First-principles data

Na₂YBiTe₄ (sodium yttrium bismuth telluride) (P2/m), Pb substitutional on Bi (Pb_Bi), 1/4 substitution by MS0 (remark: doubtful: it includes the strain energy of another functional's geometry) → substitutional energy 0.4 eV
Sc₂RhGa₃ intermetallic (P6₃/mmc), Cd substitutional on Ga (Cd_Ga), 1/18 substitution by r²SCAN+D3(BJ) → substitutional energy 1.1 eV
Mg₂CuGaS₄ (magnesium copper gallium sulfide) (I4̄2m), P substitutional on S (P_S), 1/16 substitution by DFT (PBEsol) (remark: doubtful) → substitutional energy 2.4 eV
C₂InSbV₄ (P6̄m2), Hg substitutional on In (Hg_In), 1/4 substitution by DFT (PBEsol) → substitutional energy 0.2 eV
CsCl-type ruthenium monosilicide (Pm3̄m), Li substitutional on Si (Li_Si), 1/16 substitution by DFT (PBEsol) (remark: doubtful) → substitutional energy 0.0 eV
Mg₂Sc₃MnS₈ (magnesium scandium manganese sulfide) (R3̄m), Bi substitutional on Mg (Bi_Mg), 1/4 substitution by DFT (LDA) (remark: doubtful: it includes the strain energy of another functional's geometry) → substitutional energy 3.0 eV
Ca₂LiNTe (P4/mmm), Pb substitutional on Li (Pb_Li), 1/6 substitution by PET-OMat-S (machine-learned potential) → substitutional energy 2.2 eV
In₃Se₄ (indium selenide) (R3̄m), Pd substitutional on In (Pd_In) (3-fold site), 1/12 substitution by TM (remark: doubtful: it includes the strain energy of another functional's geometry) → substitutional energy 1.0 eV
GeSb₂Ti₅ (C2/c), In substitutional on Ge (In_Ge), 1/4 substitution by DFT (LDA) (remark: doubtful: it includes the strain energy of another functional's geometry) → substitutional energy 1.7 eV
MgCd₇S₈ (magnesium cadmium sulfide) (P3m1), Hg substitutional on Cd (Hg_Cd) (site 2 of 3), 1/14 substitution by hybrid DFT (HSE06) (remark: doubtful: it includes the strain energy of another functional's geometry) → substitutional energy 1.1 eV
delafossite silver aluminium oxide (R3̄m), S substitutional on O (S_O), 1/26 substitution by DFT (LDA) (remark: doubtful: it includes the strain energy of another functional's geometry) → substitutional energy 4.2 eV
nickel monosilicide (NiSi) (Pmmn), Pd substitutional on Ni (Pd_Ni), 1/16 substitution by PET-OMat-S (machine-learned potential) (remark: doubtful: it relaxed to a cell whose proportions differ from the given one's by over 8%) → substitutional energy 0.3 eV
Heusler Co₂FeSi, Sn substitutional on Si (Sn_Si), 1/8 substitution by PET-OMat-S (machine-learned potential) → substitutional energy 1.7 eV
ZrSnPt₃Se₁₀ (zirconium tin platinum selenide) (P3m1), Bi substitutional on Se (Bi_Se) (site 7 of 10), 1/30 substitution by vdW-DF2 → substitutional energy 0.3 eV
VWCr₂ intermetallic (P4/mmm), Bi substitutional on W (Bi_W), 1/8 substitution by PET-MAD-S 1.6 (machine-learned potential) → substitutional energy 2.4 eV
MgZrRh (Pnma), Cu substituting for Rh, 1 in 8 by optB88-vdW (remark: doubtful: it includes the strain energy of another functional's geometry) → substitutional energy 1.4 eV
As₂Ga₅In₂Sb₅ (Imm2), Te substitutional on As (Te_As), 1/4 substitution by r²SCAN+D3(BJ) (remark: doubtful: it includes the strain energy of another functional's geometry) → substitutional energy 0.5 eV
CoPt7 (Fm-3m), Ir substituting for Co, 1 in 4 by hybrid DFT (HSE06) (remark: doubtful: it includes the strain energy of another functional's geometry) → substitutional energy 2.2 eV
RuSn₂ intermetallic (I4/mcm), Ti substitutional on Sn (Ti_Sn), 1/16 substitution by DFT (r2SCAN) → substitutional energy -0.7 eV
TiTaCN (R3m), O substituting for C, 1 in 7 by DFT (PBEsol) → substitutional energy -2.5 eV
La₂CrO₆ (lanthanum chromium oxide) (C2/c), S substitutional on O (S_O) (site 3 of 3), 1/24 substitution by DFT (PBEsol) → substitutional energy 3.5 eV
BPSi₂ (I4̄2d), Sn substitutional on P (Sn_P), 1/16 substitution by r²SCAN+D3(BJ)-ATM (remark: doubtful) → substitutional energy 3.0 eV
YSc₅AlN₇ (yttrium scandium aluminum nitride) (Cm), C substitutional on N (C_N) (site 2 of 7), 1/14 substitution by DFT (LDA) (remark: doubtful: it includes the strain energy of another functional's geometry) → substitutional energy 5.0 eV
Cd₂Mg₂S₃Se (P3m1), Cl substitutional on S (Cl_S) (site 2 of 3), 1/12 substitution by DFT (LDA) → substitutional energy 1.1 eV